Simulation summary

With HSE06, we obtain for tetragonal GePdNi₂Si₂ (P4mm) a volume per atom of 13.3 Å3/atom.
With PBEsol, we obtain for tetragonal Ga₄SnSb₂Te (I4̄2m) (at 4 GPa) a volume per atom of 27.0 Å3/atom.